Simulation summary

[r²SCAN-D4//ωB97X-D3(BJ)] the gas-phase protolysis Sn(CH3O)2Cl2 + CH3OH → Sn(CH3O)3Cl + HCl: reaction enthalpy at 298 K = 58.0 kJ/mol